Simulation summary

According to PBEsol + Kubo-Greenwood, random vacancies on the Al sublattice of IrAl in Pm-3m (mean over directions with stationary atoms, defect-to-lattice-site ratio 11.8:100, or 24% of the aluminum positions) (remark: not checked against measurements; spin-orbit coupling, which is left out, would probably raise it) has a residual resistivity of 41.1 μΩ cm and a residual resistivity per defect concentration of 3.5 μΩ cm per % of sites. At the ωB97M-V/SMD//B3LYP-D4 level, the aqueous cleavage of the Si-N bond of Si(NH2)2-NH in the ring Si(NH2)2NH(SiH2NH)3 (a cluster model of silicon nitride) by HF (3 further explicit waters, etchant at 1 mol/L, associative path) (remark: this method missed its lab check; the change with temperature is unreliable; probably overstates the barrier, as another protonated group would leave first; ωB97M-V's Si-N barriers are far below those from measured etch rates) shows a Gibbs energy barrier at 80 °C (largest rise from the reactants or any minimum reached first) of 63.2 kJ/mol and a log10 of the Eyring rate per bond in s⁻¹ (80 °C, 1 mol/L of etchant) of 3.5. According to optB88-vdW//rev-vdW-DF2, the elementary step CCHCHCCCH2CH2CO* + * → CCH2CH2CO* + CCHCHC* on Ru(0001) (remark: not checked against measurements) has a reaction energy (each species adsorbed separately) of -0.68 eV. At the ωB97M-V//ωB97X-D3(BJ) level, the reaction RuF5(g) + Si2H6(g) → Ru(SiH3)F4(g) + SiH3F(g) (remark: not checked against measurements; spin-contaminated; a species has a lower, rearranged form; a species is a high-lying doublet, not what would really form) shows a reaction enthalpy at 298 K of -251.1 kJ/mol, a Gibbs energy of reaction at 100 °C and 1 bar of -257.2 kJ/mol, a Gibbs energy of reaction at 200 °C and 1 bar of -258.1 kJ/mol, a Gibbs energy of reaction at 300 °C and 1 bar of -258.9 kJ/mol and a Gibbs energy of reaction at 400 °C and 1 bar of -259.5 kJ/mol. At the LDA level, La-substituted polar orthorhombic Hf0.5Zr0.5O2 with La on 6.25% of cation sites and 1.56% of the O sites vacant to compensate it ((111) film, +3% biaxial strain, Hf15Zr15La2O63 SQS cell, single domain, axis 1 = long axis, axis 3 ∥ P (fluorite reference)) (remark: not checked against measurements) shows an elastic constant C11 of 270 GPa, an elastic constant C22 of 334 GPa, an elastic constant C33 of 344 GPa, an elastic constant C23 of 102 GPa, an elastic constant C13 of 77 GPa and an elastic constant C12 of 86 GPa. According to r²SCAN, the 96 O atoms in low-density a-InGaZnO4 model with ρ = 5.24 g·cm⁻³ (pristine, quenched model 8) (remark: not checked against measurements; a learned potential made the glass) has a mean initial-state O 1s binding-energy shift (of the 12 bonded to 2 Ga and 1 Zn, relative to the mean of all) of 0.14 eV, a mean initial-state O 1s binding-energy shift (of the 5 bonded to 1 Ga and 2 Zn, relative to the mean of all) of -0.35 eV, a mean initial-state O 1s binding-energy shift (of the 3 bonded to 1 Ga and 3 Zn, relative to the mean of all) of 0.17 eV, a mean initial-state O 1s binding-energy shift (of the 12 bonded to 2 In and 1 Ga, relative to the mean of all) of -0.02 eV, a mean initial-state O 1s binding-energy shift (of the 7 bonded to 2 In and 1 Zn, relative to the mean of all) of -0.35 eV and a mean initial-state O 1s binding-energy shift (of the 6 bonded to 2 In and 2 Zn, relative to the mean of all) of 0.10 eV. At the transition-state theory on rev-vdW-DF2//r2SCAN+rVV10 level, the etch step (*O)2Si(OH)2 + HF(g) → (*O)2SiF(OH) + H2O(g) (HF replacing OH, with a neighbouring group of the surface as the proton's relay) on a-SiO2 surface, OH coverage 4.1 nm⁻² (initial Si site coordination: 4 O at 1.60/1.63/1.64/1.64 Å, A_cell = 1.45 nm²) (remark: r2SCAN+rVV10 missed its lab check on barriers; one patch of a glass that a learned potential made; one site of one small amorphous model; the surface is metastable, as it has a lower form) shows a log10 of the rate of crossing the barrier in s⁻¹ (from the gas at 1 Torr, per free site, 250 °C) of 0.8, a log10 of the rate of crossing the barrier in s⁻¹ (from the gas at 1 Torr, per free site, 600 °C) of 1.1, a log10 of the rate constant of crossing the barrier in s⁻¹ (from the adsorbed state, 25 °C) of -1.9, a log10 of the rate constant of crossing the barrier in s⁻¹ (from the adsorbed state, 250 °C) of 3.7 and a log10 of the rate constant of crossing the barrier in s⁻¹ (from the adsorbed state, 600 °C) of 6.6. At the BEEF-vdW on rescaled rev-vdW-DF2 geometries level, one Sb atom filling a monovacancy 1.2 Å beneath the Rh(110) surface (remark: the same calculation in rev-vdW-DF2 missed its lab check on pure metals) shows a substitution energy (Sb taken from gaseous SbH3 minus 3/2 H2, Rh returned to solid Rh) of -2.51 eV and a segregation energy (from the like site 5.2 Å deep, negative if this site is favored) of -0.64 eV. At the GGA-PBEsol level, an adsorbed ruthenium cluster of 5 atoms on single-layer WSe2 (lowest-lying isomer found, unreacted with the support) (remark: the same calculation in r2SCAN+rVV10 missed its lab check) shows a binding energy per atom against isolated adatoms (positive if bound) of 1.61 eV, an energy to detach one atom as an isolated adatom of 2.28 eV, an energy per atom relative to the bulk metal of 3.09 eV and a binding energy per atom against free atoms (positive if bound) of 4.68 eV. At the RPBE level, eta2-CuAl shows a lattice constant a of 12.2163 Å, a lattice constant b of 4.140 Å and a lattice constant c of 6.9902 Å. According to rev-vdW-DF2, the reaction Ti(N(CH3)2)(NH3)(Cp)* → Ti(HN(CH3)2)(NH2)(Cp)* on N/Ti-terminated TiN(100) (remark: further bonds break past the saddle) has a N-H distance in the transition state (breaking bond) of 1.33 Å, a N-H distance in the transition state (forming bond) of 1.37 Å, a magnitude of the transition state's imaginary frequency (rigid slab) of 1313 cm-1, a net Bader charge on the adsorbate in the transition state of 0.02 e and a zero-point correction to the forward barrier of -0.12 eV. At the scalar-relativistic LDA level, a two-atom system of uncharged N and Pt in free space (lowest state found, referenced to the free atoms) (remark: not checked against measurements; lacks spin-orbit coupling, which matters here) shows an interaction energy (0.8 Å apart) of 138.4 eV, an interaction energy (0.9 Å apart) of 76.91 eV, an interaction energy (1 Å apart) of 41.67 eV, an interaction energy (1.1 Å apart) of 20.88 eV, an interaction energy (1.2 Å apart) of 8.475 eV and an interaction energy (1.3 Å apart) of 1.195 eV. At the r2SCAN+rVV10 level, Sc-substituted wurtzite AlN (33.3% of all cation sites) with substitution limited to every second c-plane cation layer (Al32Sc16N48 supercell, cell shape and volume relaxed to zero stress) shows a lattice constant a of 3.250 Å and a lattice constant c of 5.071 Å. According to HISS, a vacant Ge site near the interface between a pseudomorphic Si0.75Ge0.25 layer and its Si(001) substrate (Si0.75Ge0.25 side of interface 1, d = 7.6 Å, NN = 2 Ge + 2 Si) (remark: one site in one model; a nearby site is lower; a lower state of another sort isn't counted; the same calculation in HSE06 missed its lab check) has an effective correlation energy U (charge -1) of 0.27 eV. According to LAK, Hf2Ni2Sn in P4/mbm (remark: not checked against measurements; the lattice has imaginary phonons at 295 K in one or more functionals) has a Fermi surface area summed over both spins of 17.6 Å⁻², a mean Fermi velocity of 5.53 ×10⁵ m/s and a density of states at the Fermi level of 0.348 states/(eV atom). At the r2SCAN on PBEsol geometries level, randomly placed Al atoms on Ni sites in Ni2Al3 in P-3m1 (6.0 per 100 lattice sites, or 15% of the Ni sites) shows a density of states at the Fermi level of 0.22 states/(eV atom). At the PBEsol on HSE06 geometries level, an iron-for-tin substitution (Fe_Sn) in rutile tin(IV) oxide in P42/mnm (charge +1, spin 3/2, about D2h symmetry, nucleus: Sn with 6 O at 2.05 to 2.15 Å, 3.72 Å from the atom with the most spin, mean of 4 alike) (remark: the ground state is unsure) shows a net spin on the atom (in its Voronoi cell) of 0.001 electrons. At the rev-vdW-DF2//r2SCAN+rVV10 level, the clean Ir(100) surface after uptake of 6.8 H atoms/nm² (periodic surface cell, 1.18 nm² in area) (remark: r2SCAN+rVV10 missed its lab check on level shifts) shows a work function of 5.73 eV and a change in work function from the unmodified surface of -0.07 eV. At the LAK on r2SCAN geometries level, an H atom (neighbours Zn at 1.67 Å (which has 3 O), In at 1.81 Å (5 O); nearest O at 2.48 and 2.57 Å) at interstitial H (charge -1; as H on metal; nearest metals Zn at 1.7 Å, In at 1.8 Å, Ga at 2.8 Å, In at 3.2 Å and Zn at 3.2 Å) in amorphous In-Ga-Zn-O (In:Ga:Zn = 1:3:2) (remark: such values missed their lab check, which had only other elements; a learned potential made the glass; the structure isn't a minimum in HSE06; usually not the lowest form at this charge) shows a quadrupole coupling C_Q of ²H of 0.066 MHz and a field-gradient asymmetry η of 0.48. At the r2SCAN+rVV10 level, O-deficient, Ni-doped monoclinic ZrO2 (P21/c), 3.12% of cation sites holding Ni and 1.56% of O sites empty for charge neutrality (zero stress, one Zr31NiO63 special quasirandom structure (SQS)) shows an effective coordination number of Ni of 4.9, a mean bond length of Ni of 2.057 Å, an effective coordination number of Zr of 6.6, a mean bond length of Zr of 2.138 Å, an effective coordination number of O of 3.4 and a mean bond length of O of 2.138 Å. At the rev-vdW-DF2 level, the band of the Si-O stretch of OH bonded to Si (mixed with the bend of OH bonded to Si; the lower in wavenumber of 2 such; one mode per cell) at the reacting site after the step H2O(g) → OH* + H* (at the two atoms of one dimer (bare Si and bare Si)) on silicon (001) (clean, 2x1 reconstruction) (computational cell 2.4 nm² in area) (remark: the product may have lower forms) shows a mean length of the stretching bonds of 1.675 Å. At the rev-vdW-DF2 level, SiBr2I* on the Si-terminated hexagonal MoSi2(10-11) surface (remark: the surface itself rearranges; some starts fell apart, so it may be short-lived) shows a shortest bond from adsorbate Si to surface Si of 2.36 Å, a shortest bond from adsorbate I to surface Si of 2.89 Å, a shortest bond from adsorbate I to surface Mo of 2.91 Å, a Br-Si bond length within the adsorbate of 2.25 Å and a Si-I bond length within the adsorbate of 2.68 Å. According to rev-vdW-DF2 on r2SCAN+rVV10 geometries, one Ar atom in a-SiBCN (8 at.% H, Si28B24N54C8H10 supercell) (most stable location in one simulation box, center-to-nearest-atom distance in undisturbed glass: 3.04 Å, shortest contact: Ar···H 3.03 Å) (remark: not checked against measurements; the glass is a bond-switching model) has a solution energy (from the free gas, negative if bound) of -0.28 eV. According to RPBE-D3//r2SCAN+rVV10, SiCl4 on AlN(0001) with F:top-Al = 3:4 (coverage 1.00 per nm², reacted: split into SiCl3 (on F) and Cl (on Al), 1 Si-Cl bond opened) (remark: not checked against measurements; the slab has an unscreened polarization field; other products may be lower) has a reactive adsorption energy from the gas (negative if exothermic) of -1.23 eV. According to HSE06 on r2SCAN geometries, an O atom (neighbours Ga at 1.92 Å (which has 5 O), In at 2.15 Å (4 O), In at 2.21 Å (5 O), In at 2.38 Å (6 O); 3.55 Å from the defect) at an O vacancy holding one H (charge 0; as H on metal; the missing O was bonded to 1 In and 2 Zn; nearest metals Zn at 1.8 Å, Zn at 1.8 Å, In at 2.6 Å, Ga at 3.3 Å and Ga at 3.7 Å) in amorphous In-Ga-Zn-O (In:Ga:Zn = 1:2:1) (remark: not checked against measurements; a learned potential made the glass; this form is never the stable one in HSE06) has an isotropic ¹⁷O hyperfine coupling of -67.0 MHz, a principal ¹⁷O hyperfine value (smallest in size) of -50.0 MHz, a principal ¹⁷O hyperfine value (middle in size) of -50.0 MHz and a principal ¹⁷O hyperfine value (largest in size) of -101 MHz. According to rev-vdW-DF2 on r2SCAN+rVV10 geometries, the reaction Y-O + H2O → Y-OH + H-O of one molecule with one Y-O bond in a-Y2Si2O7 (mean value for 3 representative bonds) (remark: the same calculation in r2SCAN+rVV10 missed its lab check on reaction energies; a learned potential made the glass; the search is unsure in glasses with a metal; many such bonds gave no path; at some sites the attacked bond doesn't fully break) has a reaction energy (from the free gas and the empty glass, negative if favourable) of 0.24 eV. According to PBEsol on HSE06 geometries, N on O's site next to interstitial H in beta-Ga2O3 in C2/m (charge +1, spin 1/2, on the O site with 3 Ga at a mean 1.87 Å, about C1 symmetry, nucleus: N with 3 Ga at 1.87 to 1.96 Å, part of the defect and with the most spin) (remark: this charge is never the stable one) has an isotropic ¹⁴N hyperfine coupling a of 25.4 MHz, an axial ¹⁴N hyperfine coupling b (A∥ = a + 2b) of 37.2 MHz, a quadrupole coupling eQVzz/h of ¹⁴N of 3.42 MHz and a net spin on the atom (in its Voronoi cell) of 0.796 electrons. According to RPBE//rev-vdW-DF2, BBB adsorbed on the Ni/Si-terminated NiSi(111) surface (remark: the same calculation in rev-vdW-DF2 missed its lab check; the surface itself rearranges) has a formation energy (against BH3(g) and H2(g)) of -1.34 eV. According to PBE0-D3(BJ)//ωB97X-D3(BJ), the gas-phase dissociative electron attachment e⁻ + MoCp(allyl)(CO) → MoCp(CO) + allyl⁻ (remark: not checked against measurements; a ground state's spin is unsure) has a thermochemical threshold energy at 0 K of 2.91 eV. At the rev-vdW-DF2 level, AbA/CaC/AcA/CaC/AbA-stacked 5-layer WS2 (stacking sequence read from the bottom up, capital letters denote anions) (remark: not checked against measurements) shows a lattice constant (fixed at the lone layer's) of 3.170 Å, an interlayer binding energy (per interface) of 22.70 meV/Å², an electrostatic potential step (vacuum above minus below) of 0.0 mV and an out-of-plane 2D polarization (positive upward) of 0.000 pC/m. At the GGA-PBEsol level, w-ZnO:Ca with Ca at 25% of cation sites (cell and ions relaxed to zero stress, one Zn36Ca12O48 SQS cell, single ferroelectric domain) (remark: the same calculation in r2SCAN+rVV10 missed its lab check) shows a piezoelectric constant d33 of 33.1 pm/V, a piezoelectric constant d31 of -13.9 pm/V, a piezoelectric constant d15 of -12.7 pm/V and a piezoelectric constant d33,f of a clamped film (along c) of 12.85 pm/V. According to GGA-PBEsol, nickel atom in place of aluminum at the Σ5 [001](210) symmetric tilt grain boundary in L12 Al3Sc (solute coverage of one atom per 1.12 nm²) (remark: not checked against measurements) has a Rice-Wang change in the work of separation per solute atom (negative if embrittling) (solute at its most stable site on either fracture surface) of 1.03 eV.